Simulation summary

When LiB2PO6 (C2/c) is calculated with r2SCAN, the atomic volume is 9 Å³ per atom.

When Hg2TiV2S6 (C2/m) is calculated with r²SCAN+rVV10, the N(EF) including spin-orbit coupling is 0.32 per eV per atom.

We ran r²SCAN+rVV10 on FrCeAgS3 (Cmcm) and found that its n-type DOS effective mass is 32 m0, its effective DOS Nc (T = 300 K) is 4.6e+21 per cm³, its gap to the next-higher conduction band is 0.00 eV, its hole effective mass is 1.5 m0, its hole density-of-states effective mass is 2.2 m0 and its valence-band effective DOS at 300 K is 8.4e+19 per cm³.

We ran r²SCAN + SOC on C16H10Cl2N2O4 (P21/c) and found that its energy separation of the spin-split valence bands is 0.00 meV, its α (VB spin splitting) is 0.00 eV Å, its conduction-band spin splitting is 0.00 meV and its conduction-band spin-splitting coefficient α is 0.00 eV Å.

We ran r2SCAN on Sc2WRu3 (P-3m1) and found that its average partial charge on scandium by Bader partitioning is 1.53 e, its average partial charge on tungsten by Bader partitioning is 0.50 e and its average partial charge on ruthenium by Bader partitioning is -1.19 e.

We ran HSE06 on NaBa3MoO6 (C2/c) and found that its max abs(m) in Mo atomic spheres is 0.50 Bohr magnetons.

When BaNiNpO6 (C2) is calculated with r²SCAN+U, the avg. spin mag. moment per Ni (own + induced) is 1 Bohr magnetons.

When PaCoP (P-3m1) is calculated with r2SCAN, the Pa 6d orbital occupancy per atom is 3.3, the Pa 5f orbital occupancy per atom is 1.6, the Pa 5f-band center vs. EF (occupied states) is -1.48 eV, the Co 3d orbital occupancy per atom is 7.9, the Co 3d-band center vs. EF (occupied states) is -2.03 eV and the P 3p orbital occupancy per atom is 3.4.

We ran r²SCAN+U on V2OF5 (C2) and found that its Curie temperature TC is 36 K, its TMF is 251 K, its Curie-Weiss temperature θCW is 204 K, its bandwidth of the spin-wave dispersion is 197 meV, its stiffness constant D in the magnon dispersion E = Dq² is 32 meV Å² and its exchange stiffness coefficient is 0.38 pJ/m.

When LiCaSb (Pnma) is calculated with r2SCAN, the principal EFG component Vzz at the Li site is 0.024 ×10²¹ V/m², the asymmetry parameter of the electric field gradient at Li is 0.53, the magnitude of e²qQ/h at the Li site is 0.023 MHz, the frequency of the uppermost Li NQR line is 0.012 MHz, the principal EFG component Vzz at the Ca site is 1.04 ×10²¹ V/m² and the asymmetry parameter of the electric field gradient at Ca is 0.30.

We ran r2SCAN on Y2MnGaC (P4/mmm) and found that its mean interband ε″ (800–2500 nm) is 20.

We ran r2SCAN on BiScSbO6 (P-31c) and found that its average partial charge on bismuth by Bader partitioning is 2.29 e, its average partial charge on scandium by Bader partitioning is 2.12 e, its average partial charge on antimony by Bader partitioning is 3.05 e and its average partial charge on oxygen by Bader partitioning is -1.24 e.